DFT results

## Co3Nb4O13 in R3m
DFT-r2SCAN results
maximum local spin moment: 2.620 μB